{"compound": "O (oxygen)", "space_group": "Cmcm, No. 63", "system": "under 6 GPa", "method": "r2SCAN+D3(BJ)", "remark": "without LO-TO splitting", "maximum zone-center phonon frequency (no LO-TO splitting) [cm^-1]": 1627}
{"compound": "Na3H2At", "space_group": "I4/mmm, No. 139", "method": "r²SCAN", "a [Å]": 4.582, "length of lattice vector c [Å]": 12.07, "volumetric mass density [g/cc]": 3.683, "nearest-neighbor distance averaged over all atoms [Å]": 2.496, "shortest bond length from At to its first coordination sphere [Å]": 3.240, "longest center-to-vertex distance in the At coordination polyhedron [Å]": 3.240}
{"compound": "InScAlN3", "space_group": "C2/m", "method": "PBEsol", "Hill-averaged shear modulus GH [GPa]": 130.2, "E_VRH [GPa]": 323.3, "maximum zone-centre vibrational frequency of the computational cell [cm^-1]": 653.5, "Poisson's ratio from the Hill-averaged bulk and shear moduli": 0.241, "polycrystalline P-wave velocity [km/s]": 8.037, "transverse sound velocity vt of the polycrystalline aggregate [km/s]": 4.692}
{"compound": "Ba2MgO3", "space_group": "P-3m1", "method": "PBEsol+D3(BJ)", "mh* (harmonic average over directions) [m_e]": 0.986}
{"compound": "Li2TiF6 (lithium hexafluorotitanate)", "space_group": "P-31m, No. 162", "method": "optB88-vdW", "remark": "doubtful", "conduction-band effective mass [m_e]": 9.30}
{"compound": "NaAuO2", "space_group": "C2/m", "method": "PBEsol", "average volume per atom [Å^3/atom]": 13.4}
{"compound": "HfZrCo4", "space_group": "F-43m, No. 216", "method": "LDA", "remark": "doubtful: it includes the strain energy of another functional's geometry", "enthalpy of formation [eV atom⁻¹]": -0.43}
{"compound": "Zr2Mo3N5", "space_group": "P-6m2, No. 187", "method": "PBEsol", "average volume per atom [Å^3/atom]": 10.7}